Computed values

1. gaseous ZrCl4(NH3)⁺, doublet, cation of: amminetetrachlorozirconium: ωB97X-D3(BJ) highest Hirshfeld spin population on one Cl atom 0.52, Hirshfeld spin population on the ammine ligand 0.00